- Al-doped a-Ti0.33(Si,Ge)0.67/Si0.5Ge0.5 contact (sample 4, dopant on Ge site 4 in plane 2, next to 1 Ti, 3 Ge and 1 Si): a tunnelling model on r²SCAN (VASP, relaxed) log10 of the specific contact resistivity in Ω·cm² -9.16
- P for Si in plane 5 (site 3, with 4 Si as neighbours) at a contact of amorphous Ti0.50Si0.50 on Si, wide sample 3: a tunnelling model on HSE06 + spin-orbit coupling log10 of the specific contact resistivity in Ω·cm² -9.46
- sample 4 of an amorphous Ti0.50Ge0.50 contact on Ge with the Ga dopant next to 4 Ge at void site 1 of the film: DFT-r2SCAN volume expansion caused by the dopant 3.17 Å³, energy retained once the dopant has been removed 0.0020 eV, size of the volume change retained after the dopant is taken out 0.18 Å³
- boron impurity in an open-volume site of an amorphous Ti0.50(Si,Ge)0.50 contact film on Si0.5Ge0.5 (site 1, empty coordination shell, sample 15): r²SCAN (VASP, relaxed) dopant segregation energy referenced to the bulk 0.443 eV, electron SBH shift -0.0977 eV, volume expansion caused by the dopant 10.9 Å³
- 2-fold supercell of the Σ11(113) copper grain boundary with one atom removed from the small-volume site: LDA (CP2K, unrelaxed, basis: double-ζ polarised) area-specific resistance (ASR) 0.2358 fΩ m²
- phosphorus dopant replacing germanium at site 3 of atomic plane 5 (coordinated by 2 Ge and 2 Si) at the interface between Si0.5Ge0.5 and amorphous Ti0.50(Si,Ge)0.50, sample 22: a tunnelling model on HSE06 + spin-orbit coupling log10 of the specific contact resistivity in Ω·cm² -9.48
- N hopping along Ge(for Si⁰)-Ge(for Si¹⁺)-SiH2(for O) at a Si(111)/SiO2 interface, model A (entry 19: Si-Si 2.30 Å, Si-O-Si 135°): PET-MAD (a learned potential) ΔEf referenced to the same atom in the Si crystal -0.428 eV, diffusion barrier 1.61 eV
- oxygen on Mo_ML/Tc(0001): r²SCAN (VASP) oxygen adsorption energy (θ = 1/4 ML) -4.26 eV, ν⊥(O) at 1/4 ML 515 1/cm
- Ga for Si in plane 5 (site 3, with 4 Si as neighbours) at a contact of amorphous Ti0.50Si0.50 on Si, sample 8: DFT-r2SCAN volume expansion caused by the dopant 0.552 Å³, energy retained once the dopant has been removed 0.00033 eV, size of the volume change retained after the dopant is taken out 0.12 Å³
- N(NH2) + H3Si–SiH3 insertion reaction: MP2 (PySCF) barrier to insertion 5.97 kJ/mol, ΔE_rxn -324.10 kJ/mol, singlet-triplet energy difference of the attacking reactant 64.89 kJ/mol
- Ge migration along the Si⁰–Si²⁺–O path at the Si(001)/SiO2 interface under +0.6% strain (model A, entry 3, Si–Si distance 2.40 Å, Si–O–Si angle 126°): r²SCAN (CP2K, relaxed) final-state energy relative to the initial state of the hop 0.0122 eV, diffusion barrier 0.668 eV
- Σ3 (111) twin boundary in tungsten with sulfur replacing the host atom at the crowded site: LDA (CP2K, on a learned potential's structure) area-specific resistance (ASR) 1.667 fΩ m²